Simulation summary

We ran HSE06 ΔSCF on r²SCAN+rVV10 geometries on a surface Hf atom (bonded to 6 O; 0.9 Å below the adsorbate-free surface's top heavy atom) beside reacted Cl2 (split into Cl (on Hf) and Cl (on O)) on bare monoclinic HfO2(001) (coverage 0.95 per nm²) (remark: its lab check passed, but had no case like this; the surface is metastable, as it has a lower form; other products may be lower; less sure for a transition metal in a compound) and found that its binding energy offset of the hafnium 4f7/2 photoemission peak from the substrate's own peak is -0.10 eV.